hexagonal Ga₂S₃
functional: MACE-MPA-0 (machine-learned potential)
E_f: -0.68 eV per atom
expt.: Ga2S3 (Cc): formation enthalpy -1.065 eV/atom (298 K)

orthorhombic Sr₂Sc₂Ag₂Te₃Se₃ (space group Amm2)
functional: DFT (PBEsol)
onset energy of strong light absorption (abs. coeff. 10/μm): 1.682 eV
reflectance at 589 nm: 38.21 %
refractive index at 589 nm: 3.954
589 nm extinction coefficient: 1.027
refractive index at 193 nm: 1.621
193 nm extinction coefficient: 2.040

Ag2ZnSnS4 (space group I-42m), Pb substituting for Sn, 1 in 4
functional: r2SCAN meta-GGA
theoretical HOMO-LUMO gap: 0.185 eV

tetragonal ZrInTe (space group P4/nmm), P_Te, on 1 of 8 sublattice sites
functional: DFT-LDA
density of states N(E) averaged over approximately EF ± 0.4 eV: 0.552 states/eV per atom

tetragonal Fe₂IrCo₅ (space group I4/mmm), Va_Fe (q = 0), 32-atom supercell, referenced to the pure elements
functional: r2SCAN meta-GGA
defect formation energy: 2.22 eV

orthorhombic ZrPd₇As₂ (space group Fmmm), Au_Pd (12-fold site), on 1 of 21 sublattice sites
functional: DFT (PBEsol)
density of states N(E) averaged over approximately EF ± 0.4 eV: 0.457 states/eV per atom

orthorhombic MgHOF (space group Pnma), Cl_O, on 1 of 8 sublattice sites
functional: SCAN
theoretical largest Eg near the Fermi energy: 4.853 eV
theoretical HOMO-LUMO gap: 0.000 eV

Mg2ZnSi, (010) film, about 8 Å thick (on the ordered crystal's own axes), with Cd for the outermost Mg
functional: HSE06 hybrid DFT
theoretical Eg: 0.00 eV

rhombohedral HgGa₄As₄S (112̄0) (space group R3m), 4.0 Å thick layer
functional: HLE17
remark: doubtful: the cells may differ in a second way, such as a distortion that only some of them made, so their differences needn't come from the stated change
ionization energy: 6.57 eV

hexagonal TaNiSi (101̄0) (space group P6̄2m), 5.3 Å thick layer
functional: r2SCAN meta-GGA
density of states N(E) averaged over approximately EF ± 0.2 eV: 0.917 states/eV per atom

monoclinic BiAt (space group C2/m), Sb_Bi (3-fold site), on 1 of 12 sublattice sites
functional: rVV10
theoretical HOMO-LUMO gap: 0.091 eV

orthorhombic In₂AlAs₃ (010) (space group Imm2), 6.3 Å thick layer
functional: HSE06@PBE
electron affinity: 4.25 eV

monoclinic Mn₃Zn₂Ga₂ (100) (space group C2/m), 9.0 Å thick layer
functional: r2SCAN meta-GGA
density of states N(E) averaged over approximately EF ± 0.2 eV: 0.548 states/eV per atom
degree of spin polarisation around EF: -39.85 %
maximum spin magnetic moment on a single atom: 3.606 μB

W2S3Te (space group P2/m)
functional: rVV10
bulk modulus B: 53 GPa

tetragonal WO₃ (space group P4/nmm)
functional: DFT (PBEsol)
theoretical largest Eg near the Fermi energy: 0.520 eV
theoretical HOMO-LUMO gap: 0.520 eV
expt.: WO3 (P21/c): band gap 2.6 eV (bulk)

monoclinic Ca₅Al₄ (space group C2/m), Va_Al (q = 0) (next to 2 Al), aluminum-rich, 36 atoms/cell
functional: r2SCAN+rVV10
remark: doubtful: it includes the strain energy of another functional's geometry
defect formation energy: 1.00 eV

tetragonal MgY₂AlN (space group P4/mmm)
functional: r2SCAN meta-GGA
density of states N(E) averaged over approximately EF ± 0.4 eV: 0.179 states/eV per atom

orthorhombic Fr₂TeS₂ (space group Cmc2₁)
functional: DFT (PBEsol)
conduction-band effective mass: 0.55 mₑ

tetragonal Nb₂Ru₄LiIn (space group P4/mmm)
functional: optPBE-vdW
density of states N(E) averaged over approximately EF ± 0.4 eV: 0.786 states/eV per atom
mixing enthalpy with respect to Fm3̄m NbRu₂Li and Fm3̄m NbRu₂In: 31.28 meV/atom

Hf2Ni3CuAl2 (space group P3m1), (11-20) surface, 4.1 Å film
functional: HSE06 hybrid DFT
work function Φ: 4.32 eV

monoclinic Co₈Ni₂Pt (space group C2/m)
functional: r2SCAN+rVV10
density of states N(E) averaged over approximately EF ± 0.4 eV: 0.849 states/eV per atom
degree of spin polarisation around EF: -69.71 %
maximum spin magnetic moment on a single atom: 2.037 μB

Hg2Zn4S2TeSe3 (space group Cm)
functional: HSE06 hybrid DFT
remark: doubtful: it includes the strain energy of another functional's geometry
mixing enthalpy with respect to P3m1 HgZn₂SSe₂ and P3m1 HgZn₂STe₂: 1.848 meV/atom

YAuCuIn, (110) surface slab, approximately 10 Å thick, with Pt on the outermost Au sites
functional: HSE06 hybrid DFT
remark: doubtful
density of states N(E) averaged over approximately EF ± 0.2 eV: 0.481 states/eV per atom

trigonal VHfTaC₃ (space group P3m1)
functional: HSE06 hybrid DFT
density of states N(E) averaged over approximately EF ± 0.4 eV: 0.224 states/eV per atom